compound, symmetry, case, functional, remark, specific surface energy [J/m2]
CaMgAuIn(110) surface, "C2/m, No. 12", 8.2 Å thick, r²SCAN+SOC, -, 0.99
Ca3LaGe2(110) surface, "Pmc2_1, No. 26", 8.5 Å thick, HSE06, doubtful: it includes the strain energy of another functional's geometry, 0.84
arsenopyrite-type iridium pernitride(001) surface, -, 6.9 Å thick, SCAN, doubtful: it includes the strain energy of another functional's geometry, 0.41
IrBiS(100) surface, "Pca2_1, No. 29", 12.3 Å thick, PBEsol, -, 1.10
CaBSi, P-6m2, "(11-20) surface, 10.6 Å film", r²SCAN+rVV10, doubtful: it includes the strain energy of another functional's geometry, 1.67
LaSeCl(100) surface, "Pnma, No. 62", 18.8 Å thick, HSE06, -, 0.66
B5As3Sb2(100) surface, "C2, No. 5", 15.7 Å thick, HISS, doubtful: it includes the strain energy of another functional's geometry, 1.99
SrRh2Bi2, P21/m, "(010) surface, 9.5 Å film", r²SCAN, "doubtful: the cells may differ in a second way, such as a distortion that only some of them made, so their differences needn't come from the stated change", 0.68
Pt8Al(100) surface, "I4/mmm, No. 139", 8.3 Å thick, LDA, doubtful: it includes the strain energy of another functional's geometry, 2.89
Ta2Rh3(100) surface, "Fdd2, No. 43", 9.4 Å thick, PBEsol, -, 2.66
ScSnO2(11-20) surface, "R-3m, No. 166", 9.6 Å thick, PBEsol, -, 1.10
SrZrO3, C2/c, "(010) surface, 10.0 Å film", HSE12, doubtful: it includes the strain energy of another functional's geometry, 1.18